Simulation summary

cell of 16 MgO formula units in the NaCl structure with 6 Be substituting for Mg, most stable configuration found, fully relaxed cell, P1 symmetry
functional: DFT-PBEsol
remark: not checked against measurements; the rock-salt cell is probably only metastable; the rock-salt cell is far from its ideal form
lowest optical phonon frequency ω(Γ) for the 32-atom cell with no LO-TO correction: 131 1/cm
maximum zone-center optical frequency ω_max for the 32-atom cell excluding LO-TO splitting: 893 1/cm

the gas-phase reaction SnCl2(OH2) → SnCl2 + H2O
functional: a collision-limit estimate on ωB97M(2)//PBE0-D3(BJ)
remark: not checked against measurements
common logarithm of an upper bound on the high-pressure-limit rate constant in s⁻¹ at 200 °C: 10.0
common logarithm of an upper bound on the high-pressure-limit rate constant in s⁻¹ at 300 °C: 11.2
common logarithm of an upper bound on the high-pressure-limit rate constant in s⁻¹ at 400 °C: 12.0

Ge-doped monoclinic Hf₀.₅Zr₀.₅O₂ (P21/c) with 3.12% of cation sites doped and uncompensated O vacancies on 3.12% of O sites, fully relaxed, single Zr₁₆Hf₁₅GeO₆₂ SQS
functional: DFT-r2SCAN
remark: not checked against measurements
direction-averaged clamped-strain static permittivity: 19.0
mean optical dielectric constant: 4.85
smallest principal component of the clamped static dielectric tensor: 15.7
second-largest principal static permittivity at constant strain: 19.6
highest principal static relative permittivity at constant strain: 21.8

hydroxylated monoclinic HfO₂(1̄11) slab carrying 2.3 bridging and 2.3 terminal OH groups per square nanometer, gain peak (mostly the bend of OH bonded to two Hf) in the infrared difference spectrum (after less before, reacting groups only, field normal to the surface, 20 cm-1 line width) of the step O-H* + O-HfCl3* → (O)2HfCl2* + HCl (earlier: HfCl4 binds at O-H and loses Cl as HCl), slab model with a cell area of 1.3 nm²
functional: r²SCAN+rVV10
remark: such values missed their lab check in r2SCAN+rVV10; the product may have lower forms
vibrational frequency in the harmonic approximation: 1073 1/cm